DFT results

LaRuRhAs2 in I-4m2 was studied in DFT (r2SCAN), where its volume equals 19.3 Å³ per atom.
Within DFT (r2SCAN), hexagonal InNi3 (-1.6% uniaxial strain along [1-100]) is found to have a volume of 12.6 Å³ per atom.